DFT results

FeGaU (P-62m, No. 189)
functional: r²SCAN
E_form: -0.13 eV per atom

Ba3S4SiTe (Pnma, No. 62)
functional: HSEsol
E_form: -1.84 eV per atom